With r2SCAN, we obtain for TiAuIn intermetallic (F-43m, cubic) a volume of 21 Å³/atom.